First-principles data

[HSE06] monoclinic ZrO2, Ga–Ta complex (GaZr–TaZr), charge -1, spin 1/2, about C1 symmetry, nucleus: Zr with 7 O at 2.06 to 2.33 Å, 3.27 Å from the atom with the most spin (remark: not checked against measurements): quadrupole interaction constant eQV_zz/h for zirconium-91 = 20.8 MHz, η_Q = 0.80